Simulation summary

When gaseous WOCl3⁻ (triplet, anion of: trichlorooxotungsten) is calculated with ωB97X-D3(BJ), the lowest Hirshfeld spin population (Nα − Nβ) on one Cl atom is 0.12 and the highest Hirshfeld atomic spin density on any Cl atom is 0.13.
We ran ωB97X-D3(BJ) on gaseous Zr(CF3)Cl3⁻ (doublet, anion of: trichloro(trifluoromethyl)zirconium) and found that its lowest Hirshfeld spin population (Nα − Nβ) on one Cl atom is 0.03 and its highest Hirshfeld atomic spin density on any Cl atom is 0.04.